DFT results

Calculations on AuCeSn [No. 186] (-1% uniaxial strain along [0001]) with DFT-PBEsol (remark: doubtful) yield an average DOS within approximately ±0.2 eV of the Fermi level of 2.020 states/eV per atom.
With DFT-PBEsol, we obtain for L10 CuNi [P4/mmm] (remark: doubtful) an average DOS within approximately ±0.2 eV of the Fermi level of 1.133 states/eV per atom.
With DFT-PBE, we obtain for RuIrCo2 [C2/m] (-1.6% uniaxial strain along [010]) an average DOS within approximately ±0.2 eV of the Fermi level of 1.422 states/eV per atom, an avg. Fermi velocity v_F of 3.354 10⁵ m/s, a DOS spin polarization near E_F of -8.20 %, a highest spin moment of any atom of 1.182 μ_B, an E_strained − E_unstrained of 4.306 meV/atom and a uniaxial stress σ (positive in tension) of -6.979 GPa.
With LAK, we obtain for Au2I3 [R-3c] an average DOS within approximately ±0.2 eV of the Fermi level of 0.786 states/eV per atom.
Calculations on NTeZr2 [No. 25] with DFT-PBE yield an average DOS within approximately ±0.2 eV of the Fermi level of 0.585 states/eV per atom.
Calculations on CoGePdSi [No. 31] (on the lattice of CoNiGeSi) with DFT-r2SCAN yield an average DOS within approximately ±0.2 eV of the Fermi level of 0.248 states/eV per atom.
Calculations on ordered Si0.5Ge0.25Sn0.25 [No. 156] (+1.5% uniaxial strain along [11-20]) with DFT-PBE yield an average DOS within approximately ±0.2 eV of the Fermi level of 0.051 states/eV per atom.
Calculations on Li2Rh4ScTi [No. 166] with MS2 yield an average DOS within approximately ±0.2 eV of the Fermi level of 0.475 states/eV per atom.
Calculations on SbSn [No. 191] with vdW-DF-cx yield an average DOS within approximately ±0.2 eV of the Fermi level of 0.516 states/eV per atom and an avg. Fermi velocity v_F of 13.50 10⁵ m/s.
With WC, we obtain for AlCoRuTa [No. 99] (+1.5% biaxial strain in the (001) plane, other dimensions held) an average DOS within approximately ±0.2 eV of the Fermi level of 0.535 states/eV per atom and an avg. Fermi velocity v_F of 3.228 10⁵ m/s.
With DFT-PBE, we obtain for TaW2Mo2C5 [P3m1] (+3% shear strain between [1-100] and [0001]) an average DOS within approximately ±0.2 eV of the Fermi level of 0.288 states/eV per atom, an E_strained − E_unstrained of 7.032 meV/atom and a shear stress τ of 6.965 GPa.
Calculations on bcc Cr with DFT-PBEsol (remark: doubtful) yield an average DOS within approximately ±0.2 eV of the Fermi level of 0.699 states/eV per atom, an avg. Fermi velocity v_F of 5.215 10⁵ m/s, a directionally averaged bare plasma frequency of 7.044 eV and a ρ × λ (directional average) of 6.001 10⁻¹⁶ Ω m².
Calculations on PdFe2 [P-3m1] with DFT-r2SCAN yield an average DOS within approximately ±0.2 eV of the Fermi level of 0.893 states/eV per atom, an avg. Fermi velocity v_F of 3.090 10⁵ m/s, a DOS spin polarization near E_F of -69.78 % and a highest spin moment of any atom of 3.135 μ_B.
Calculations on Al4C2Ge [No. 160] with DFT-PBE yield an average DOS within approximately ±0.2 eV of the Fermi level of 0.261 states/eV per atom.
With SCAN, we obtain for CRe3 [No. 63] (on the lattice of Re3B) an average DOS within approximately ±0.2 eV of the Fermi level of 0.405 states/eV per atom.
Calculations on GaGe2InTe5 [No. 156] (+1% biaxial strain in the (0001) plane) with rev-vdW-DF2 (remark: doubtful: the k-mesh, or the interpolation on it, may be too coarse) yield an average DOS within approximately ±0.2 eV of the Fermi level of 0.362 states/eV per atom.